First-principles data

Formula	Space group	Theory	Result
AlHf4Se8	F-43m	r2SCAN+rVV10	mass per unit volume 7.47 g cm⁻³; decomposition energy (negative if stable) 54 meV atom⁻¹; cohesive energy 5.40 eV atom⁻¹; density of states at the Fermi energy 0.34 per eV per atom
TlBaLaSi3O9	P-1	r²SCAN	mass per unit volume 5.16 g cm⁻³; decomposition energy (negative if stable) 11 meV atom⁻¹; cohesive energy 6.23 eV atom⁻¹